Calculated properties

* CsSnSe₃ (space group P1̄): G₀W₀@r²SCAN (with r²SCAN's spin-orbit coupling added) calculated least direct gap by G0W0 with spin-orbit coupling 2.49 eV, calculated excess of the least direct gap over the band gap by G0W0 with spin-orbit coupling 0.26 eV
* Mg₃In₂Se₆ (space group R3̄m): G₀W₀@r²SCAN (with r²SCAN's spin-orbit coupling added) calculated least direct gap by G0W0 with spin-orbit coupling 1.97 eV, calculated excess of the least direct gap over the band gap by G0W0 with spin-orbit coupling 0.00 eV
* IrS₄ (space group P2₁/m): G₀W₀@r²SCAN (with r²SCAN's spin-orbit coupling added) calculated least direct gap by G0W0 with spin-orbit coupling 1.71 eV, calculated excess of the least direct gap over the band gap by G0W0 with spin-orbit coupling 0.16 eV
* HfSiO₄ (space group I4₁/amd): G₀W₀@r²SCAN (with r²SCAN's spin-orbit coupling added) calculated least direct gap by G0W0 with spin-orbit coupling 8.64 eV, calculated excess of the least direct gap over the band gap by G0W0 with spin-orbit coupling 0.39 eV